Simulation summary

We ran ωB97X-D3(BJ) on gaseous Os(OH)4 (name: tetrahydroxoosmium) (remark: a ground state's spin is unsure) and found that its shortest Os-O distance (center to ligand) is 1.848 Å, its longest Os-O distance (center to ligand) is 1.923 Å, its smallest O-Os-O angle is 88 degrees and its largest O-Os-O angle is 179 degrees.